Calculated properties

compound & case & functional & remark & average distance between the defect N and its 3 neighbouring O atoms in a supercell of 96 lattice sites sampled at a single k-point [angstrom] \\
\hline
m-HfO2 & nitrogen interstitial paired with tin on the hafnium site (N(i)–Sn(Hf)), charge state +3, C1 symmetry & RPBE at r2SCAN's lattice & the structure may be metastable in r2SCAN & 1.425 \\